Calculated properties

crystal, case, functional, remark, result
(2×1)-reconstructed Si(100) surface with each dimer atom capped by a single Cl, "etch step (*Si)2(*SiCl)Si• + CF4(g) → (*Si)2(*SiCl)SiF + CF3(g) (the dangling bond taking F from CF4), A_cell = 1.18 nm²", RPBE//r2SCAN+rVV10, r2SCAN+rVV10 missed its lab check on barriers; semilocal DFT tends to lower or remove radicals' barriers, "barrier height ΔE‡ above the adsorbed pre-reaction complex 1.10 eV; ETS (relative to separated reactants) 1.17 eV; backward barrier from the surface-bound products 1.28 eV; overall activation energy (maximum energy rise from any state to any later state, desorption included) 1.17 eV"
SiO2 glass of ordinary density modelled by the bond-switching method, "reaction Si-O + NH3 → Si-NH2 + H-O of one molecule with one Si-O bond, one bond chosen as representative, 1.61 Å long, coordination 4 O at the attacked Si and 2 Si at the leaving O, angle at that O 146°", PBE0-D3(BJ) on r2SCAN+rVV10 geometries, "barely checked against measurements; the glass is a bond-switching model; other bonds change too; probably about 0.2 eV too low, to judge by coupled cluster on molecules; includes the molecule's move from another atom, where it may react more easily", reaction barrier measured from the molecule's most stable state beside the bond 1.94 eV